First-principles data

formula	space group	system	method	result	experiment
In1 Li2 Rh1	F-43m, #216	constrained to the Li2AgIn lattice	DFT-r2SCAN	mean distance to the nearest neighbour 2.834 Å; mean distance from the Rh site to its 8 nearest neighbours 2.834 Å	-
Hf1 O8 Sn3	P-4m2, #115	uniaxial strain ∥ [001]: -1.5%, transverse dimensions constant	DFT-r2SCAN	mean distance to the nearest neighbour 2.046 Å; shortest distance from Hf to its first shell of neighbours 2.058 Å; longest distance from Hf to its first shell of neighbours 2.124 Å	-
Nb1 Se7 Te1 W3	P3m1, #156	-	r2SCAN+rVV10	density of states within about 0.4 eV of the Fermi level 0.252 states/eV per atom	-
wurtsalt ZnZrN2	P3m1	-	DFT-r2SCAN	lattice constant a 3.281 Å; lattice constant c 5.283 Å; density 6.225 g/cm³; mean distance to the nearest neighbour 2.038 Å; shortest distance from N to its first shell of neighbours 1.939 Å; longest distance from N to its first shell of neighbours 2.333 Å	-
2H-VTe2	P63/mmc	-	HSE03	magnetic moment 0.3 μB per atom	-
Al1 In2 O6 Sc1	C2/m, #12	-	r2SCAN+D3(BJ)-ATM	calculated smallest direct gap 2.240 eV	-
Hf1 Ir2 Ti1 Y1	I-4m2, #119	-	DFT-PBEsol	elastic constant C33 232.0 GPa; elastic constant C44 28.40 GPa; Drude plasma energy (mean over directions) 3.022 eV; Drude plasma energy (in the basal plane) 3.053 eV; Drude plasma energy (along c) 2.961 eV; resistivity times mean free path, ρλ (mean over directions) 15.77 10⁻¹⁶ Ω m²	-
Mo1 Nb1 W4	C2/m, #12	-1.5% uniaxial deformation along [010]	MACE-MPA-0 (machine-learned potential)	energy relative to the unstrained cell 3.709 meV/atom; uniaxial stress, positive in tension -4.859 GPa	-
Zr3TiNb2N6	C2/m	-	r2SCAN-L	density of states within about 0.4 eV of the Fermi level 0.416 states/eV per atom; energy of mixing from ZrNbN2 and ZrTiN2 in the P4/mmm structure -13.24 meV/atom	-
Ba2 N1 Ru1 Zn1	P4/mmm, #123	-	HISS+SOC	calculated band gap 0.0 eV	-
Ag1 Br6 Cs2 Lu1	Fm-3m, #225	-	DFT-HSE06	calculated smallest direct gap 4.592 eV	-
Ba2BiNbO6	R-3	+2% biaxial strain in the (0001) plane, other dimensions held	DFT-r2SCAN	lowest optical phonon at the zone centre (negative if imaginary) -109.4 cm⁻¹; mean electronic relative permittivity 5.488; long-wavelength refractive index (mean over directions) 2.343; birefringence (extraordinary less ordinary index) -0.027	-
Hf1 Si2 Ta2 Zr1	Fmm2, #42	-	DFT-PBEsol	longitudinal speed of sound in a polycrystal 5.522 km/s; transverse speed of sound in a polycrystal 3.285 km/s; elastic Debye temperature 421.6 K	-
C1 Nb1 Ta1	Fmmm, #69	-	SevenNet-l3i5 (machine-learned potential)	formation energy -0.1 eV per atom	-
CsRbPtC2	P3m1	-	DFT-PBEsol	volume 27 Å³ per atom	-
Al1 O8 Sc1 Ta2	Cmmm, #65	-	DFT-PBEsol	hole mass (harmonic mean over directions) 1.954 m_e; shear modulus (Hill average) 107.4 GPa; Young's modulus (Hill average) 275.6 GPa; Poisson's ratio (Hill average) 0.283; longitudinal speed of sound in a polycrystal 7.111 km/s	-
CdZn3Se2Te2	Pm	-1.2% biaxial strain in the (010) plane	DD-r2SCANH	calculated smallest direct gap 1.841 eV	-
LaYPd2	Amm2	-	SevenNet-0 (machine-learned potential)	bulk modulus 71 GPa	-
K2NiF4-type Ba2ZrO4	-	pressurized to 9 GPa	DFT-r2SCAN	static dielectric constant 26	-
Hg1 K1 Te1 Tl1	F-43m, #216	-	DFT-r2SCAN	lowest optical phonon at the zone centre (negative if imaginary) 38.14 cm⁻¹	-
zinc-blende AlSb	-	-	TM	formation energy 0.0 eV per atom	formation enthalpy = -50.4 kJ/mol, or -0.261 eV/atom (zincblende, 298.15 K)
S2 Sb2 Te1	C2/m, #12	-	M05-2X	calculated band gap 3.0 eV	-
W3Mo3Al2C4	P-3m1	-	DFT-r2SCAN	density of states within about 0.4 eV of the Fermi level 0.661 states/eV per atom	-
Rh3 Sn1	Pm-3m, #221	-	rev-vdW-DF2	density of states within about 0.2 eV of the Fermi level 1.091 states/eV per atom; mean Fermi velocity 3.126 10⁵ m/s	-
O1 S2 Sb2	Cmc21, #36	-	HSE06+D3(BJ)	calculated band gap 1.3 eV	-
ordered NbSe0.5S0.5	Pmm2, #25	-	PET-OMAD-S (machine-learned potential)	volume 16 Å³ per atom	-
CoNiB2	Amm2	-	revTPSS	calculated band gap 0.0 eV	-
Ag1 Ba2 C1 Ir1	P4/mmm, #123	-	DFT-PBEsol	elastic constant C33 312.8 GPa; elastic constant C44 10.44 GPa; Drude plasma energy (mean over directions) 4.012 eV; Drude plasma energy (in the basal plane) 2.590 eV; Drude plasma energy (along c) 5.905 eV; resistivity times mean free path, ρλ (mean over directions) 18.24 10⁻¹⁶ Ω m²	-
Ni4Zn3Al	I4/mmm	at 7.5 GPa	DFT-r2SCAN	density of states within about 0.2 eV of the Fermi level 0.326 states/eV per atom	-
Al1 Na1 O4 V1	I-4, #82	-	DFT-PBEsol	formation energy -2.4 eV per atom	-
Al4 La1 Y5	P4/mmm, #123	-	DFT-HSE06	calculated band gap 0.0 eV	-
AgNCO	P21/m	-1.5% uniaxial strain along [100]	r2SCAN+D3(BJ)-ATM	energy relative to the unstrained cell 0.262 meV/atom; uniaxial stress, positive in tension -0.393 GPa	-